{"formula": "NiPt₅", "sg": "P6̄2m, no. 189", "case": "(101̄0) face, 4.1 Å thick", "xc": "DFT (r2SCAN)", "net magnetic moment μ [μ_B/atom]": 0.7}
{"formula": "CrFrSe₂", "sg": "R3m, no. 160", "case": "(112̄0) face, 5.8 Å thick", "xc": "revTPSS", "electron work function [eV]": 3.0}
{"formula": "CdCaBaPAs", "sg": "Cmc2₁, no. 36", "case": "(010) face, 8.6 Å thick", "xc": "SCAN", "calculated direct band gap [eV]": 0.834}
{"formula": "PdHfSi", "sg": "P2₁/m, no. 11", "case": "(010) face, 5.8 Å thick", "xc": "HSE12s", "remark": "doubtful: it includes the strain energy of another functional's geometry", "surface energy per unit area [J m⁻²]": 2.4}
{"formula": "Sn₂CuAuPd", "sg": "P3m1, no. 156", "xc": "MACE-MPA-0 (machine-learned potential)", "incompressibility [GPa]": 90}
{"formula": "Sc3Cu7Zn2", "sg": "R-3m", "case": "Ag substituting for Cu (7-fold site), 14.3% Ag", "xc": "hybrid DFT (HSE06)", "electronic density of states near the Fermi level (within about 0.4 eV) [states/eV per atom]": 0.524}
{"formula": "AlGa₂N₃", "sg": "Pm, no. 6", "case": "point defect In(Al) (site 2 of 2), 1 out of 8", "xc": "hybrid DFT (HSE06)", "remark": "doubtful: it includes the strain energy of another functional's geometry", "ΔE_sub [eV]": 3.5}
{"formula": "Bi₅Ba₈Te", "sg": "I4̄, no. 82", "case": "point defect Cᵢ (q = 0), 28-atom simulation cell", "xc": "HISS", "remark": "doubtful: the average over energy may be far from the value at the Fermi level itself, and can even change the other way", "electronic density of states near the Fermi level (within about 0.4 eV) [states/eV per atom]": 0.226}
{"formula": "CuScBaSe₃", "sg": "P2₁/m, no. 11", "case": "(010) face, 4.0 Å thick", "xc": "DFT (r2SCAN)", "EA [eV]": 2.8}
{"formula": "AlW₂Ti₂C₃", "sg": "P6̄m2, no. 187", "xc": "DFT-PBEsol", "formation energy per atom [eV atom⁻¹]": -0.4}
{"formula": "Cu₂YbSi₂", "sg": "I4/mmm, no. 139", "case": "(100) face, 7.8 Å thick", "xc": "DFT (r2SCAN)", "electron work function [eV]": 4.1}
{"formula": "CoMnGe", "sg": "P6₃/mmc, no. 194", "xc": "PBEsol+DMFT", "largest long-lived d-shell local moment in the paramagnetic state [μ_B]": 2.750, "largest instantaneous d-electron local moment [μ_B]": 3.094}
{"formula": "Nb3Se4", "sg": "P63/m", "case": "Si substituting for Nb, 1 in 12", "xc": "hybrid DFT (HSE06)", "electronic density of states near the Fermi level (within about 0.4 eV) [states/eV per atom]": 0.240}
{"formula": "CuNiMo", "sg": "P6̄m2, no. 187", "case": "point defect Mo(Ni) (q = 0), 36-atom simulation cell", "xc": "DFT-PBEsol", "electronic density of states near the Fermi level (within about 0.4 eV) [states/eV per atom]": 0.551}
{"formula": "RhLa₄O₇", "sg": "C2/m, no. 12", "case": "point defect Vac(O) (q = 0) (site 3 of 4), 36-atom cell, μ_i = μ_i(pure element)", "xc": "DFT-PBEsol", "E_form [eV]": 3.1}
{"formula": "double perovskite RhLa₂MgO₆", "case": "(010) face, 8.4 Å thick", "xc": "DFT (r2SCAN)", "net magnetic moment μ [μ_B/atom]": 0.1}
{"formula": "Zn₇Pd", "sg": "Fm3̄m, no. 225", "case": "point defect Vac(Zn) (q = 0) (next to 2 Pd and 10 Zn), Pd-rich limit, 32-atom supercell", "xc": "MACE-MPA-0 (machine-learned potential)", "E_form [eV]": 0.3}
{"formula": "Pb2SnSe3", "sg": "C2/m", "xc": "OFR2", "remark": "doubtful: it includes the strain energy of another functional's geometry", "formation energy per atom [eV atom⁻¹]": -0.6}
{"formula": "PdNbTa", "sg": "P4/nmm, no. 129", "case": "(100) face, 6.5 Å thick", "xc": "DFT-PBEsol", "electronic density of states near the Fermi level (within about 0.2 eV) [states/eV per atom]": 1.200}
{"formula": "Ru3RhPt2", "sg": "P3m1", "case": "(11-20) surface, 8.1 Å film", "xc": "hybrid DFT (HSE06)", "calculated bandgap energy [eV]": 0.0}
{"formula": "AlAu", "sg": "P6̄m2, no. 187", "xc": "MS-B86bl", "electronic density of states near the Fermi level (within about 0.4 eV) [states/eV per atom]": 0.296}
{"formula": "Ga₃Pt₂Sc₃", "case": "slab model of the (101̄0) surface, ~12 Å thick, indexed on the ordered crystal's axes, outermost Pt replaced by Ni", "xc": "DFT-PBEsol", "electronic density of states near the Fermi level (within about 0.2 eV) [states/eV per atom]": 0.669}
{"formula": "ZnAgMn", "sg": "P4/nmm, no. 129", "xc": "hybrid DFT (HSE06)", "electronic density of states near the Fermi level (within about 0.4 eV) [states/eV per atom]": 0.389}
{"formula": "Ag₂Ca₃", "sg": "P4/mbm, no. 127", "case": "(100) face, 16.0 Å thick", "xc": "DFT (r2SCAN)", "average nearest-neighbor distance ⟨d_NN⟩ [angstrom]": 3.010, "slab thickness d between the centres of the outermost atoms [angstrom]": 14.64, "minimum interatomic distance [angstrom]": 2.777}
{"formula": "AgCsS₃", "sg": "C2/c, no. 15", "xc": "r²SCAN+D3(BJ)", "calculated direct band gap [eV]": 1.764}
{"formula": "V₄KCs₃N₈", "sg": "P4̄m2, no. 115", "xc": "DFT-PBEsol", "remark": "doubtful", "orientationally averaged effective hole mass (harmonic average) [m_0]": 0.255}
{"formula": "Bi₂InCu₂Se₂O₄", "sg": "I4/mmm, no. 139", "xc": "HSEsol", "electronic density of states near the Fermi level (within about 0.4 eV) [states/eV per atom]": 0.183}
{"formula": "SnSi₃C", "sg": "Cm, no. 8", "case": "point defect Vac(Sn) (q = 0) (4-fold site), 30-atom simulation cell", "xc": "TPSS", "electronic density of states near the Fermi level (within about 0.4 eV) [states/eV per atom]": 0.201}
{"formula": "Hf2ZrO", "sg": "Pnna", "case": "(110) surface, 9.4 Å film", "xc": "DFT-PBEsol", "electron work function [eV]": 3.4}
{"formula": "RuCoNiAl", "sg": "I-4m2", "case": "neutral B interstitial, 32-atom cell, from the pure elements", "xc": "DFT (r2SCAN)", "E_form [eV]": 0.3}
{"formula": "Mg₄As₇P", "sg": "P1, no. 1", "xc": "DFT-PBEsol", "electron effective mass [m_0]": 0.47}
{"formula": "PdB₁₁Si₄", "sg": "P1, no. 1", "case": "well-separated dopants", "xc": "DFT (r2SCAN)", "shortest Pd–Pd distance [angstrom]": 3.909}